First-principles data

TaWO<sub>5</sub>(ClO<sub>2</sub>) in No. 2 by r²SCAN -> magnetic moment 0.00 μB/atom
ScMnPd6 in Fm-3m by PBE -> magnetic moment 0.51 μB/atom
ZnInAsTe in No. 31 by r2SCAN+rVV10 -> magnetic moment 0.00 μB/atom
Ho<sub>2</sub>Mo<sub>2</sub>C<sub>3</sub> in No. 12 by r²SCAN (remark: 4f moments left out) -> magnetic moment 0.00 μB/atom
Ir3Pd3Pt4H2 in R-3m by r²SCAN -> magnetic moment 0.00 μB/atom
CsBa2H2I3 in P4mm by r²SCAN -> magnetic moment 0.00 μB/atom
KCdSb3O6 in R3 by r²SCAN -> magnetic moment 0.00 μB/atom
PbPtSe in No. 152 by r²SCAN -> magnetic moment 0.00 μB/atom
Sb2O2BrCl in Pm by r²SCAN -> magnetic moment 0.00 μB/atom
Ca<sub>3</sub>Al<sub>4</sub>Si<sub>2</sub> in No. 164 by PBE -> magnetic moment 0.00 μB/atom
NbO2Cl in P21/m by r2SCAN+D4 -> magnetic moment 0.00 μB/atom
KSr2Cu2I2 in P-6m2 by r²SCAN -> magnetic moment 0.00 μB/atom
PdPtCd<sub>2</sub> in No. 123 by r²SCAN -> magnetic moment 0.00 μB/atom
In<sub>2</sub>Pb<sub>4</sub>Bi in No. 166 by LDA -> magnetic moment 0.00 μB/atom
Hg<sub>8</sub>Sb<sub>3</sub>O<sub>4</sub>F<sub>15</sub> in No. 2 by r²SCAN -> magnetic moment 0.00 μB/atom
Li<sub>4</sub>WO<sub>5</sub> in No. 8 by r2SCAN+U -> magnetic moment 0.00 μB/atom